First-principles data

## wurtzite GaN in P63mc, B on Ga's site next to a vacancy of Ga, charge -2, spin 1/2, about C1 symmetry, nucleus: Ga with 4 N at 1.93 to 1.99 Å, 4.36 Å from the atom with the most spin
DD-PBE0 on HSE06 geometries results
remark: the isotropic part lacks core polarization
⁶⁹Ga isotropic hyperfine coupling: 38.4 MHz
b(⁶⁹Ga) (axial hf term, A∥ = a + 2b): 6.88 MHz

## InGaZnO<sub>4</sub> in P2/m, No. 10, magnesium-for-zinc substitution neighboring an oxygen self-interstitial, Ga and Zn ordered in rows, charge +1, spin 1/2, about Cs symmetry, nucleus: Ga with 5 O at 1.86 to 2.21 Å, 3.57 Å from the atom with the most spin, mean of 2 alike
PBEsol on HSE06 geometries results
remark: the isotropic part lacks core polarization
⁶⁹Ga isotropic hyperfine coupling: -7.73 MHz
b(⁶⁹Ga) (axial hf term, A∥ = a + 2b): 0.32 MHz

## beta-Ga2O3 in C2/m, interstitial O next to interstitial O, charge -1, spin 1/2, about Ci symmetry, nucleus: Ga with 4 O at 1.84 to 1.88 Å, 2.48 Å from the atom with the most spin, mean of 2 alike
HSE results
remark: this charge is never the stable one; the isotropic part lacks core polarization
⁶⁹Ga isotropic hyperfine coupling: -9.92 MHz
b(⁶⁹Ga) (axial hf term, A∥ = a + 2b): 0.87 MHz